Simulation summary

- Ir₂BeSi (Fm3̄m, no. 225), Hᵢ: r²SCAN binding energy E_b of one inserted H atom -2.03 eV, partial atomic volume of a single added H atom 5.0 Å³, change in total magnetic moment of the cell on adding one H atom 0.00 Bohr magnetons
- BaCu3Si (Pmma), (001) surface: r²SCAN work function 1.97 eV
- NaNbTe₂(101̄0) surface (P6₃/mmc, no. 194): r²SCAN surface energy γ 0.45 J m-2
- LaMo6Se6S2 (R-3): GGA-PBEsol magnetic moment per atom 0.00 μB/atom
- (As₂H₄)(H₂S)₆(As₄S₄)₄ (P1̄, no. 2): r²SCAN optical dielectric constant calculated with r2SCAN 4.53
- AgCd2InS4 (P2/m): HSE06+D3 cell volume per atom 23.1 Å³ per atom
- Ag3F2 (P63/mmc): r²SCAN modulus of rigidity (G) 18 GPa, Young modulus 52 GPa
- CsNaHf₂Ta₃₂Bi₄ (P4mm, no. 99): r²SCAN+rVV10 cell volume per atom 20.2 Å³ per atom